{"formula": "gas-phase proton-transfer reaction SiH2Cl2 + HBr → SiH2BrCl + HCl", "xc": "transition-state theory with Eckart tunneling on ωB97M-V//ωB97X-D3(BJ)", "remark": "this method missed its lab check on rates", "log10 of the reaction probability per collision (100 °C, high-pressure limit)": -23.9, "log10 of the reaction probability per collision (200 °C, high-pressure limit)": -19.6, "log10 of the reaction probability per collision (300 °C, high-pressure limit)": -16.7, "log10 of the reaction probability per collision (400 °C, high-pressure limit)": -14.7}
{"formula": "the gas-phase ligand exchange WOF4 + Ga(CH3)3 → WO(CH3)F3 + Ga(CH3)2F", "xc": "transition-state theory with Eckart tunneling on ωB97M-V//ωB97X-D3(BJ)", "remark": "not checked against measurements; a lower saddle may exist", "log10 of the reaction probability per collision (100 °C, high-pressure limit)": -7.3, "log10 of the reaction probability per collision (200 °C, high-pressure limit)": -6.9, "log10 of the reaction probability per collision (300 °C, high-pressure limit)": -6.7, "log10 of the reaction probability per collision (400 °C, high-pressure limit)": -6.5}
{"formula": "the gas-phase insertion Sn(CH3)4 + SiF2 → Sn(SiF2CH3)(CH3)3", "xc": "transition-state theory with Eckart tunneling on ωB97M-V//ωB97X-D3(BJ)", "remark": "this method missed its lab check on rates; may be far slower at low pressure", "log10 of the reaction probability per collision (100 °C, high-pressure limit)": -17.2, "log10 of the reaction probability per collision (200 °C, high-pressure limit)": -14.6, "log10 of the reaction probability per collision (300 °C, high-pressure limit)": -12.9, "log10 of the reaction probability per collision (400 °C, high-pressure limit)": -11.6}
{"formula": "the gas-phase protolysis Ti(CH3)2Cp2 + HI → Ti(CH3)2CpI + CpH", "xc": "transition-state theory with Eckart tunneling on ωB97M-V//ωB97X-D3(BJ)", "remark": "this method missed its lab check on rates", "log10 of the reaction probability per collision (100 °C, high-pressure limit)": -20.1, "log10 of the reaction probability per collision (200 °C, high-pressure limit)": -16.7, "log10 of the reaction probability per collision (300 °C, high-pressure limit)": -14.5, "log10 of the reaction probability per collision (400 °C, high-pressure limit)": -12.9}
{"formula": "the gas-phase protolysis B(CH3)2(OCH3) + CH3OH → B(CH3)(OCH3)2 + CH4", "xc": "transition-state theory with Eckart tunneling on ωB97M-V//ωB97X-D3(BJ)", "remark": "this method missed its lab check on rates", "log10 of the reaction probability per collision (100 °C, high-pressure limit)": -21.6, "log10 of the reaction probability per collision (200 °C, high-pressure limit)": -18.4, "log10 of the reaction probability per collision (300 °C, high-pressure limit)": -16.2, "log10 of the reaction probability per collision (400 °C, high-pressure limit)": -14.6}
{"formula": "gas-phase ligand exchange Ni(acac)2 + AlH(CH3)2 → NiH(acac) + Al(acac)(CH3)2", "case": "acac: acetylacetonate", "xc": "transition-state theory with Eckart tunneling on ωB97M-V//ωB97X-D3(BJ)", "remark": "not checked against measurements; in ωB97M-V at 300 °C it's limited by collisions, so only an upper bound; a ground state's spin is unsure; overstated, as the saddle lies below the reactants; a second search found a slower path, over a saddle", "log10 of the reaction probability per collision (100 °C, high-pressure limit)": 0.0, "log10 of the reaction probability per collision (200 °C, high-pressure limit)": 0.0, "log10 of the reaction probability per collision (300 °C, high-pressure limit)": 0.0, "log10 of the reaction probability per collision (400 °C, high-pressure limit)": 0.0}
{"formula": "gas-phase proton-transfer reaction AlH(CH3)2 + PH3 → Al(CH3)2(PH2) + H2", "xc": "transition-state theory with Eckart tunneling on ωB97M-V//ωB97X-D3(BJ)", "remark": "this method missed its lab check on rates", "log10 of the reaction probability per collision (100 °C, high-pressure limit)": -14.2, "log10 of the reaction probability per collision (200 °C, high-pressure limit)": -12.2, "log10 of the reaction probability per collision (300 °C, high-pressure limit)": -10.8, "log10 of the reaction probability per collision (400 °C, high-pressure limit)": -9.8}
{"formula": "the gas-phase abstraction Cu(P(CH3)3)(acac) + Cl → Cu(CH3C(O)CHC(CH2)O)(P(CH3)3) + HCl", "case": "acac: acetylacetonate", "xc": "transition-state theory with Eckart tunneling on ωB97M-V//ωB97X-D3(BJ)", "remark": "not checked against measurements; overstated, as the saddle lies below the reactants; the pair may be trapped as a complex", "log10 of the reaction probability per collision (100 °C, high-pressure limit)": -0.7, "log10 of the reaction probability per collision (200 °C, high-pressure limit)": -1.1, "log10 of the reaction probability per collision (300 °C, high-pressure limit)": -1.3, "log10 of the reaction probability per collision (400 °C, high-pressure limit)": -1.5}
{"formula": "the gas-phase oxidative addition Rh(C2H4)(acac) + CH4 → RhH(C2H4)(acac)(CH3)", "case": "acac: acetylacetonate", "xc": "transition-state theory with Eckart tunneling on ωB97M-V//ωB97X-D3(BJ)", "remark": "this method missed its lab check on rates; overstated, as the saddle lies below the reactants; may be far slower at low pressure", "log10 of the reaction probability per collision (100 °C, high-pressure limit)": -4.0, "log10 of the reaction probability per collision (200 °C, high-pressure limit)": -4.0, "log10 of the reaction probability per collision (300 °C, high-pressure limit)": -4.0, "log10 of the reaction probability per collision (400 °C, high-pressure limit)": -4.0}
{"formula": "abstraction reaction of Al(CH3CH(CH3)O)(CH3)2 with H in the gas phase, yielding Al(CH3CH(CH2)O)(CH3)2 and H2", "xc": "transition-state theory with Eckart tunneling on ωB97M-V//ωB97X-D3(BJ)", "log10 of the reaction probability per collision (100 °C, high-pressure limit)": -8.2, "log10 of the reaction probability per collision (200 °C, high-pressure limit)": -7.2, "log10 of the reaction probability per collision (300 °C, high-pressure limit)": -6.5, "log10 of the reaction probability per collision (400 °C, high-pressure limit)": -5.9}
{"formula": "the gas-phase oxidative addition Rh(C2H4)2(acac) + SiH2Cl2 → Rh(SiH2Cl)(C2H4)2(acac)Cl", "case": "acac: acetylacetonate", "xc": "transition-state theory with Eckart tunneling on ωB97M-V//ωB97X-D3(BJ)", "remark": "this method missed its lab check on rates; part of the path wasn't followed, so the barrier may be higher; may be far slower at low pressure", "log10 of the reaction probability per collision (100 °C, high-pressure limit)": -15.9, "log10 of the reaction probability per collision (200 °C, high-pressure limit)": -13.8, "log10 of the reaction probability per collision (300 °C, high-pressure limit)": -12.4, "log10 of the reaction probability per collision (400 °C, high-pressure limit)": -11.5}
{"formula": "vapor-phase conversion of Pt(PF3)3 into PtH(CH3)(PF3)3 via CH4 oxidative addition", "xc": "transition-state theory with Eckart tunneling on ωB97M-V//ωB97X-D3(BJ)", "remark": "this method missed its lab check on rates; may be far slower at low pressure", "log10 of the reaction probability per collision (100 °C, high-pressure limit)": -21.7, "log10 of the reaction probability per collision (200 °C, high-pressure limit)": -18.0, "log10 of the reaction probability per collision (300 °C, high-pressure limit)": -15.5, "log10 of the reaction probability per collision (400 °C, high-pressure limit)": -13.7}